gas-phase dissociation AsH2Me → AsH2 + CH3 / ωB97M-V//ωB97X-D3(BJ) (remark: not checked against measurements) / bond cleavage energy at 0 K 2.64 eV
gas-phase Hf(OH)4 fragmentation yielding Hf(OH)3 and OH / PBE0-D3(BJ)//ωB97X-D3(BJ) (remark: not checked against measurements) / bond cleavage energy at 0 K 5.47 eV
gas-phase dissociation SeCl(OEt) → Se(OEt) + Cl / r²SCAN-D4//ωB97X-D3(BJ) (remark: not checked against measurements) / bond cleavage energy at 0 K 2.70 eV
gas-phase GaCl2(OH2) fragmentation yielding GaCl2 and H2O / B2GP-PLYP-D3(BJ)//ωB97X-D3(BJ) (remark: not checked against measurements) / bond cleavage energy at 0 K 0.57 eV
gas-phase bond fission of ScCl2Br yielding ScClBr + Cl / PBE0-D3(BJ)//ωB97X-D3(BJ) (remark: not checked against measurements) / bond cleavage energy at 0 K 5.16 eV
gas-phase dissociation iPrNH2 → CH3CH(CH2)NH2 + H, parent molecule: isopropylamine / ωB97M-V//ωB97X-D3(BJ) (remark: not checked against measurements) / bond cleavage energy at 0 K 4.33 eV
the gas-phase dissociation TaCl(NH2) → TaCl + NH2 / ωB97M-V//ωB97X-D3(BJ) (remark: not checked against measurements; a ground state's spin is unsure; spin-contaminated) / bond cleavage energy at 0 K 4.59 eV
gas-phase dissociation GeH3(SiMe3) → GeH3 + SiMe3 / PBE0-D3(BJ)//ωB97X-D3(BJ) (remark: not checked against measurements) / bond cleavage energy at 0 K 3.17 eV
gas-phase bond fission of MoOF yielding MoO + F / PBE0-D3(BJ)//ωB97X-D3(BJ) (remark: not checked against measurements) / bond cleavage energy at 0 K 5.85 eV
gas-phase dissociation MoO2Cl(NEt2) → MoO2Cl + NEt2 / B2GP-PLYP-D3(BJ)//ωB97X-D3(BJ) (remark: not checked against measurements) / bond cleavage energy at 0 K 3.94 eV
gas-phase dissociation MoOCl(OMe) → MoO(OMe) + Cl / PBE0-D3(BJ)//ωB97X-D3(BJ) (remark: not checked against measurements) / bond cleavage energy at 0 K 4.29 eV
gas-phase dissociation AlCpMe2 → AlMe2 + Cp / CCSD(T)//ωB97X-D3(BJ) (remark: not checked against measurements) / bond cleavage energy at 0 K 3.43 eV
gas-phase bond fission of GaOCl yielding GaO + Cl / ωB97M-V//ωB97X-D3(BJ) (remark: not checked against measurements) / bond cleavage energy at 0 K 3.61 eV
the gas-phase dissociation SbCl4 → SbCl3 + Cl / ωB97M-V//ωB97X-D3(BJ) (remark: not checked against measurements) / bond cleavage energy at 0 K 0.87 eV
the gas-phase dissociation MoCp2Br2 → MoCp2Br + Br / ωB97M-V//ωB97X-D3(BJ) (remark: not checked against measurements) / bond cleavage energy at 0 K 2.27 eV
gas-phase Si(SiCl3)Cl2 fragmentation yielding SiCl2 and SiCl3 / CCSD(T)//ωB97X-D3(BJ) (remark: not checked against measurements) / bond cleavage energy at 0 K 1.53 eV